hybrid DFT (HSE06) run on Au2Pb5 [R-3m] finished: formation energy from the elements = 0.0 eV per atom
DFT (r2SCAN) run on Ta2CaKO6 [No. 225] finished: formation energy from the elements = -3.0 eV per atom
DFT (LDA) run on SnZnCu2S2Se2 [No. 42] finished: formation energy from the elements = -0.4 eV per atom
DFT (LDA) run on ordered Mg0.5Zn0.5Se [No. 187] finished: formation energy from the elements = -0.8 eV per atom
rSCAN run on FeAlO3 [No. 167] (remark: doubtful: it includes the strain energy of another functional's geometry) finished: formation energy from the elements = -2.2 eV per atom
DFT (r2SCAN) run on Ga2Sr2Se5 [No. 46] finished: formation energy from the elements = -1.3 eV per atom
SOGGA run on CuSrF4 [No. 88] (remark: doubtful: it includes the strain energy of another functional's geometry) finished: formation energy from the elements = -2.6 eV per atom
PET-OMat-S+D3(BJ) (machine-learned potential) run on Ca2PbCl6 [P-31m] finished: formation energy from the elements = -2.3 eV per atom
OFR2 run on WNbB2 [No. 38] finished: formation energy from the elements = -0.6 eV per atom
vdW-DF2 run on CaMgF4 [Cmcm] finished: formation energy from the elements = -4.1 eV per atom
hybrid DFT (HSE06) run on Au4NbZn3 [No. 123] finished: formation energy from the elements = -0.2 eV per atom
DFT (PBEsol) run on Bi2FeY6 [No. 189] finished: formation energy from the elements = -0.5 eV per atom
DFT (LDA) run on AlCr2VB4 [No. 47] (remark: doubtful: it includes the strain energy of another functional's geometry) finished: formation energy from the elements = -0.7 eV per atom
SevenNet-l3i5 (machine-learned potential) run on CsKNb2O6 [Amm2] finished: formation energy from the elements = -2.3 eV per atom
r2SCAN+D3(BJ) run on C7H4Cl2Se [P21/m] finished: formation energy from the elements = 0.1 eV per atom
SevenNet-l3i5 (machine-learned potential) run on AuNi2V2 [No. 127] finished: formation energy from the elements = -0.1 eV per atom
PET-OMat-S (machine-learned potential) run on Zr2BN [No. 63] finished: formation energy from the elements = -1.3 eV per atom
PET-OMat-S (machine-learned potential) run on Ru3NbTi2 [No. 38] finished: formation energy from the elements = -0.2 eV per atom
DFT (PBEsol) run on ZnCu2Mn [No. 123] finished: formation energy from the elements = 0.0 eV per atom
DFT (PBEsol) run on ordered Ta0.5Nb0.5SiP [No. 6] (remark: doubtful: the cell's symmetry or starting geometry may have kept it from a lower structure) finished: formation energy from the elements = -0.4 eV per atom
TPSS run on RuLiO3 [No. 11] (remark: doubtful: it includes the strain energy of another functional's geometry) finished: formation energy from the elements = -1.2 eV per atom
PET-OMat-S (machine-learned potential) run on SnZnS2 [P-3m1] finished: formation energy from the elements = -0.4 eV per atom
OFR2 run on Pt2In [P63/mmc] finished: formation energy from the elements = -0.4 eV per atom
BLYP run on InGeP [No. 186] (remark: doubtful: it includes the strain energy of another functional's geometry) finished: formation energy from the elements = 0.1 eV per atom
DFT (PBEsol) run on YO2 [No. 136] finished: formation energy from the elements = -2.6 eV per atom
DFT (r2SCAN) run on Sn2Co2Ca [No. 139] finished: formation energy from the elements = -0.1 eV per atom
r2SCAN+D3(BJ) run on Mo2SSeTe2 [P3m1] finished: formation energy from the elements = -0.6 eV per atom
DFT (PBEsol) run on SnInTi4 [No. 187] finished: formation energy from the elements = -0.3 eV per atom
DFT (PBEsol) run on Ga5Al3N5As3 [Pm] finished: formation energy from the elements = -0.1 eV per atom
DFT (LDA) run on MoSnS2Te2 [No. 187] finished: formation energy from the elements = -0.3 eV per atom
DFT (LDA) run on PtSnTiSe6 [No. 156] (remark: doubtful: it includes the strain energy of another functional's geometry) finished: formation energy from the elements = -0.6 eV per atom
DFT (r2SCAN) run on Pd3CuSr2P4 [No. 115] finished: formation energy from the elements = -0.8 eV per atom